Simulation summary

1. Ta3CN2 (P63/mmc): PBE average DOS within approximately ±0.4 eV of the Fermi level 0.367 states/eV per atom
2. IrCoNi2Si8 (P2/m): PBE average DOS within approximately ±0.4 eV of the Fermi level 0.231 states/eV per atom